DFT results

Within DFT-HSE06, Sc2V6O9 (#12) is found to have a net magnetic moment of 0.00 μB per atom. RhZnAl (#107) was studied in DFT-PBEsol, where its net magnetic moment equals 0.00 μB per atom.